| Formula | Space group | Functional | Crystallographic density Dx [g/cc] | Nearest-neighbor distance averaged over all atoms [Å] | Lattice parameter a [Å] | Cell parameter along the c axis [Å] | Mean distance d_avg of the 6 nearest atoms from the Nb site [Å] |
|---|---|---|---|---|---|---|---|
| tetragonal PbSrNb₂O₆ | P4/mmm, No. 123 | r²SCAN | 7.216 | 2.185 | 4.043 | 8.118 | 2.024 |